Computed values

orthorhombic ZnMg5Sc6 (No. 65) / r²SCAN (remark: metallic, and in good metals electrons carry most of the heat) / Pugh's ductility index (B/G) 1.76 / longitudinal speed of sound 5.84 km s⁻¹ / transverse elastic wave velocity vt 3.32 km s⁻¹ / Debye sound velocity vD 3.69 km s⁻¹ / characteristic Debye temperature Θ 390 K / κ_min 0.87 W/(m·K)
orthorhombic PbRbIF2 (No. 63) / r²SCAN shifted to the HSE06 gap with spin–orbit coupling / n(0) 1.92 / high-frequency dielectric constant ε∞ 3.68 / refractive index n (λ = 589 nm) 1.99 / Δn (long-wavelength limit) 0.048 / 589 nm birefringence 0.057 / Abbe number 16